1. bare m-HfO$_{2}$($\bar{1}$11) surface, surface Hf atom (bonded to 6 O, and to Cl of the adsorbate; 0.9 Å below the adsorbate-free surface's top heavy atom; one of 3 alike) beside intact adsorbed Si2Cl6, surface concentration Γ = 0.76 nm⁻²: r2SCAN ΔSCF on r2SCAN+rVV10 geometries (remark: its lab check passed, but had no case like this; its calibration, in a metal, may not carry over; at best metastable, as a reacted form is lower; less sure for a transition metal in a compound) Hf 4f7/2 BE (vs. E$_{vac}$ of the adsorbate-free surface, one-point calibration to experiment) 21.76 eV